First-principles data

At the PBEsol on r²SCAN geometries level, shear displacement of 1/3[-12-10] across the (10-10) slip plane in Zr (zirconium) (P6<sub>3</sub>/mmc, hexagonal) (remark: not checked against measurements) shows an unstable stacking energy, atoms relaxed only perpendicular to the fault plane of 191 mJ/m².
According to HSE06 on r²SCAN geometries, shear displacement of 1/2[1-10] across the (111) slip plane in GaP (gallium(III) phosphide) (F-43m, cubic) (shuffle plane, 3% tension along the slip-plane normal, work done against that constant stress included) (remark: not checked against measurements) has an unstable stacking energy, atoms relaxed only perpendicular to the fault plane of 1548 mJ/m².
At the RPBE on r²SCAN geometries level, shear displacement of 1/2[1-10] across the (111) slip plane in TiAl (titanium aluminide) (P4/mmm, tetragonal) (3% compressive strain normal to the plane, including the work done against the constant normal stress) (remark: not checked against measurements) shows an unstable stacking energy, atoms relaxed only perpendicular to the fault plane of 1058 mJ/m².
At the r2SCAN level, slip along [010] on the (-201) plane of Ga<sub>2</sub>O<sub>3</sub> (gallia) (C2/m, monoclinic) (interplanar spacing at the slip plane 1.07 Å, lattice parameters b < c < a) (remark: not checked against measurements) shows an unstable stacking energy, atoms relaxed only perpendicular to the fault plane of 1365 mJ/m², a fraction of the full slip at which the generalized stacking fault energy peaks, relaxed only along the normal of 0.5 and a maximum restoring stress, relaxation along the plane normal only of 14.77 GPa.
At the LDA on r²SCAN geometries level, slip by 1/2[1-10] on (111) in Al3Sc (Pm-3m) (between atomic planes 2.38 Å apart, under 2% compressive biaxial strain in the plane) (remark: not checked against measurements) shows an unstable stacking energy, atoms relaxed only perpendicular to the fault plane of 1036 mJ/m² and a generalized stacking fault energy (GSFE) at the end of the slip path, relaxed only normal to the fault plane of 617 mJ/m².
At the HSE06 on r²SCAN geometries level, shear displacement of 1/2[1-10] across the (111) slip plane in AlSb (aluminum antimonide) (F-43m, cubic) (shuffle-type slip, both in-plane axes elongated by 2%) (remark: not checked against measurements) shows an unstable stacking energy, atoms relaxed only perpendicular to the fault plane of 1065 mJ/m².
According to r2SCAN, shear displacement of 1/2[1-10] across the (111) slip plane in Ni<sub>3</sub>Si (trinickel silicide) (Pm-3m, cubic) (d = 2.00 Å between the atomic planes on either side of the cut) (remark: not checked against measurements; this method probably overstates the magnetism) has a γ<sub>us</sub> (normal and lateral relaxation) of 926 mJ/m² and a fraction of the full slip at which the generalized stacking fault energy peaks, also relaxed laterally of 0.7.
At the RPBE on r²SCAN geometries level, shear displacement of 1/3[11-20] across the (0001) slip plane in Ti<sub>2</sub>AlC (P6<sub>3</sub>/mmc, hexagonal) (d = 2.28 Å between the atomic planes on either side of the cut) (remark: not checked against measurements) shows an unstable stacking energy, atoms relaxed only perpendicular to the fault plane of 1335 mJ/m².
At the RPBE on r²SCAN geometries level, slip by [001] on (010) in IrSi (Pnma) (between atomic planes 1.63 Å apart, axes b < a < c) (remark: not checked against measurements) shows an unstable stacking energy, atoms relaxed only perpendicular to the fault plane of 1449 mJ/m².
At the LDA on r²SCAN geometries level, shear displacement of 1/2[11-1] across the (112) slip plane in CuZn (Pm-3m, cubic) (remark: not checked against measurements) shows an unstable stacking energy, atoms relaxed only perpendicular to the fault plane of 477 mJ/m² and a generalized stacking fault energy (GSFE) at the end of the slip path, relaxed only normal to the fault plane of 138 mJ/m².
At the r2SCAN level, slip by [100] on (010) in PtSi (Pnma) (between atomic planes 1.80 Å apart, axes b < a < c) (remark: not checked against measurements) shows an unstable stacking energy, atoms relaxed only perpendicular to the fault plane of 1800 mJ/m², a fraction of the full slip at which the generalized stacking fault energy peaks, relaxed only along the normal of 0.34 and a maximum restoring stress, relaxation along the plane normal only of 15.21 GPa.
According to RPBE on r²SCAN geometries, slip along [001] on the (110) plane of RuAl (ruthenium aluminide) (Pm-3m, cubic) (normal strain of +3% across the plane (positive = tensile), σ<sub>⊥</sub> held at the resulting value and its work included) (remark: not checked against measurements) has an unstable stacking energy, atoms relaxed only perpendicular to the fault plane of 730 mJ/m².
According to LDA on r²SCAN geometries, shear displacement of 1/3[2-1-10] across the (0001) slip plane in InP (indium(III) phosphide) (P6<sub>3</sub>mc, hexagonal) (on the shuffle plane) (remark: not checked against measurements) has a γ<sub>us</sub> (normal and lateral relaxation) of 861 mJ/m².
According to LDA on r²SCAN geometries, shear displacement of 1/2[1-10] across the (111) slip plane in ZnSe (zinc(II) selenide) (F-43m, cubic) (shuffle-type slip, both in-plane axes elongated by 2%) (remark: not checked against measurements) has an unstable stacking energy, atoms relaxed only perpendicular to the fault plane of 892 mJ/m².
At the PBEsol on r²SCAN geometries level, shear displacement of 1/3[-12-10] across the (10-10) slip plane in ZnO (zinc(II) oxide) (P6<sub>3</sub>mc, hexagonal) (slip plane in the smaller of the interplanar spacings, 0.93 Å) (remark: not checked against measurements) shows an unstable stacking energy, atoms relaxed only perpendicular to the fault plane of 1563 mJ/m².
At the LDA on r²SCAN geometries level, shear displacement of 1/3[-1-123] across the (11-22) slip plane in InAs (indium(III) arsenide) (P6<sub>3</sub>mc, hexagonal) (d = 1.38 Å between the atomic planes on either side of the cut) (remark: not checked against measurements) shows a γ<sub>us</sub> (normal and lateral relaxation) of 1324 mJ/m².
At the HSE06 on r²SCAN geometries level, shear displacement of 1/2[110] across the (001) slip plane in CdSe (cadmium selenide) (F-43m, cubic) (d = 1.53 Å between the atomic planes on either side of the cut) (remark: not checked against measurements) shows a γ<sub>us</sub> (normal and lateral relaxation) of 1082 mJ/m².
At the PBEsol on r²SCAN geometries level, slip along [010] on the (001) plane of TiSi<sub>2</sub> (titanium disilicide) (Fddd, orthorhombic) (cut between planes with d = 2.13 Å, axes chosen so that c > a > b) (remark: not checked against measurements) shows an unstable stacking energy, atoms relaxed only perpendicular to the fault plane of 2018 mJ/m².
According to r2SCAN, slip by 1/3[1-100] on (0001) in GaN (P63mc) (in the glide set, with 10×10²⁰ free electrons per cm³) (remark: not checked against measurements) has an unstable stacking energy, atoms relaxed only perpendicular to the fault plane of 1878 mJ/m², a fraction of the full slip at which the generalized stacking fault energy peaks, relaxed only along the normal of 0.5, a maximum restoring stress, relaxation along the plane normal only of 32.89 GPa and a generalized stacking fault energy (GSFE) at the end of the slip path, relaxed only normal to the fault plane of 35.2 mJ/m².
According to PBEsol on r²SCAN geometries, shear displacement of 1/2[1-10] across the (111) slip plane in InSb (indium(III) antimonide) (F-43m, cubic) (glide-set slip) (remark: not checked against measurements) has a γ<sub>us</sub> (normal and lateral relaxation) of 887 mJ/m².
At the HSE06 on r²SCAN geometries level, shear displacement of 1/2[1-10] across the (111) slip plane in BN (boron nitride) (F-43m, cubic) (shuffle plane, p-type with a carrier density of 2×10²⁰ cm⁻³) (remark: not checked against measurements) shows a γ<sub>us</sub> (normal and lateral relaxation) of 7210 mJ/m².
According to r2SCAN, shear displacement of 1/3[2-1-10] across the (0001) slip plane in Sc (scandium) (P6<sub>3</sub>/mmc, hexagonal) (remark: not checked against measurements) has a γ<sub>us</sub> (normal and lateral relaxation) of 250 mJ/m² and a fraction of the full slip at which the generalized stacking fault energy peaks, also relaxed laterally of 0.31.
At the RPBE on r²SCAN geometries level, shear displacement of 1/3[2-1-10] across the (01-11) slip plane in WC (tungsten carbide) (P-6m2, hexagonal) (remark: not checked against measurements) shows a γ<sub>us</sub> (normal and lateral relaxation) of 2603 mJ/m².
According to HSE06 on r²SCAN geometries, slip by 1/2[110] on (001) in BAs (F-43m) (between atomic planes 1.20 Å apart) (remark: not checked against measurements) has an unstable stacking energy, atoms relaxed only perpendicular to the fault plane of 5322 mJ/m².
According to LDA on r²SCAN geometries, slip by 1/2[1-10] on (111) in SiC (F-43m) (in the shuffle set, with 10×10²⁰ free electrons per cm³) (remark: not checked against measurements) has an unstable stacking energy, atoms relaxed only perpendicular to the fault plane of 3804 mJ/m².
At the HSE06 on r²SCAN geometries level, slip by 1/3[-12-10] on (10-10) in InN (P63mc) (between atomic planes 2.08 Å apart, under 3% tensile strain along the plane's normal, counting the work against that constant stress) (remark: not checked against measurements; the cell has little or no gap) shows an unstable stacking energy, atoms relaxed only perpendicular to the fault plane of 1561 mJ/m².
At the r2SCAN level, slip by [001] on (010) in GeO2 (P42/mnm) (between atomic planes 0.49 Å apart) (remark: not checked against measurements) shows an unstable stacking energy, atoms relaxed only perpendicular to the fault plane of 3327 mJ/m², a fraction of the full slip at which the generalized stacking fault energy peaks, relaxed only along the normal of 0.5 and a maximum restoring stress, relaxation along the plane normal only of 47.43 GPa.
According to RPBE on r²SCAN geometries, shear displacement of 1/2[1-10] across the (111) slip plane in Au (gold) (Fm-3m, cubic) (remark: not checked against measurements) has a γ<sub>us</sub> (normal and lateral relaxation) of 65.4 mJ/m².
According to HSE06 on r²SCAN geometries, slip by 1/3[1-100] on (0001) in CdS (P63mc) (in the glide set, under 2% compressive biaxial strain in the plane) (remark: not checked against measurements) has an unstable stacking energy, atoms relaxed only perpendicular to the fault plane of 646 mJ/m² and a generalized stacking fault energy (GSFE) at the end of the slip path, relaxed only normal to the fault plane of 11.0 mJ/m².
At the PBEsol on r²SCAN geometries level, shear displacement of 1/2[1-11] across the (110) slip plane in Sn (tin) (I4<sub>1</sub>/amd, tetragonal) (remark: not checked against measurements) shows an unstable stacking energy, atoms relaxed only perpendicular to the fault plane of 561 mJ/m².
At the RPBE on r²SCAN geometries level, shear displacement of 1/6[-1-12] across the (111) slip plane in ZrC (zirconium monocarbide) (Fm-3m, cubic) (remark: not checked against measurements; the energy rises all the way to the end) shows an unstable stacking energy, atoms relaxed only perpendicular to the fault plane of 2579 mJ/m².
At the LDA on r²SCAN geometries level, shear displacement of 1/6[-1-12] across the (111) slip plane in HfC (hafnium monocarbide) (Fm-3m, cubic) (remark: not checked against measurements; this path leads to another fault) shows a γ<sub>us</sub> (normal and lateral relaxation) of 3006 mJ/m².